First-principles data

crystal; symmetry; system; method; remark; result
In5P4As; R3m; -; PBE; -; "computed largest Eg near the Fermi energy 0.313 eV; computed HOMO-LUMO gap 0.313 eV"
RuIrSi2; P4/mmm; (110) facet, d_slab = 6.3 Å; PBEsol; doubtful; DOS within ~0.2 eV of EF 0.391 states/eV per atom
tantalum disulfide; R-3m; ultrathin sheet, layer number N = 1; LDA; -; DOS within ~0.2 eV of EF 0.549 states/eV per atom
Ta4C3N; Fmm2; -; PET-MAD-S 1.6 (machine-learned potential); -; mean atomic volume 11.3 Å³/atom
CaZrGa2Pb2; Amm2; (010) surface, 8.7 Å film; PBE; -; work function Φ 3.75 eV
Ta3Mo3N4; P4mm; -; PET-OMat-S (machine-learned potential); -; formation energy -0.76 eV/atom
Sn2SSe; R-3m; (11-20) surface, 8.4 Å film; HSEsol; -; conduction band minimum below the vacuum level 3.65 eV
cubic Laves phase CaNi2; -; substitutional Sr on the Ca site (Sr_Ca), 1 out of 8; PET-MAD-S 1.6 (machine-learned potential); -; substitution energy E_sub 0.63 eV
MgZn5S2Se3Te; Pm; -; LAK; doubtful: it includes the strain energy of another functional's geometry; ΔH_mix relative to Zn6S2Se3Te (Pm) and Mg6S2Se3Te (Pm) 13.17 meV/atom
awaruite (Ni3Fe); -; (111) facet, d_slab = 8.2 Å; BLYP; -; magnetic moment per atom 1.22 Bohr magnetons per atom
InGaSeS; -; ultrathin sheet; PBEsol+D3; doubtful; conduction band minimum below the vacuum level 4.33 eV
rhombohedral BaTiO3; R3m; N substituting for O, 4.76% N; PBEsol; -; "cell parameter a 5.655 Å; lattice constant c 6.953 Å; mean nearest-neighbor distance dNN of the dopant site 1.978 Å; volumetric strain based on volume per atom 0.600 %"
Ta3NbTi2C6; Pm; neutral missing Ta atom (v_Ta) (site 1 of 3), 24 atoms/cell; vdW-DF-cx; -; DOS within ~0.4 eV of EF 0.254 states/eV per atom
WC-type niobium nitride; P-6m2; -; WC; -; DOS within ~0.4 eV of EF 0.132 states/eV per atom
BiTeI; P3m1; sheet, 2 layers; LDA; -; cleavage energy Ecl 0.21 J m⁻²
TiSi3O8; P-4; -; PBEsol; -; "largest normal-mode wavenumber at the simulation cell's Brillouin-zone center 1161 cm^-1; ΔH_mix relative to SiO2 (I-42d) and TiO2 (I-42d) 17.45 meV/atom"
FePtPd2Ni2; C2; (100) surface, 4.3 Å film; MACE-MPA-0 (machine-learned potential); -; surface energy 1.45 J m⁻²
Al5P3As2; Imm2; -; PET-OMat-S (machine-learned potential); without LO-TO splitting; highest Γ-point phonon frequency 433 cm^-1
GaAlSb2; R3m; (11-20) surface, 8.6 Å film; LDA; -; "avg. NN distance rNN 2.626 Å; height difference between the highest and lowest nuclei in the film 7.132 Å; shortest nearest-neighbor distance 2.604 Å"
AgAl5; C2/m; substitutional Cd on the Ag site (Cd_Ag), 1 out of 6; r2SCAN; -; "cell parameter a 14.78 Å; lattice constant b 2.895 Å; lattice constant c 4.826 Å; average distance from the dopant site to its 12 nearest neighbors 2.893 Å; volumetric strain based on volume per atom 0.894 %"
BNbO4; I41/amd; (110) surface, 8.8 Å film; PBEsol; -; conduction band minimum below the vacuum level 5.17 eV
Cd2HgZnS2Se2; Aem2; -; r2SCAN; -; "hole effective mass (harmonic mean over directions) 0.231 m_0; ΔH_mix relative to Cd3ZnS2Se2 (Pmm2) and Hg3ZnS2Se2 (Pmm2) 0.907 meV/atom"
Y3Fe2; P63/m; -; PBEsol; doubtful; magnetic moment per atom 0.11 Bohr magnetons per atom
WMoS3Se; P3m1; substitutional vanadium on the W site, 1 out of 4; r2SCAN+D3(BJ); -; substitution energy E_sub -0.27 eV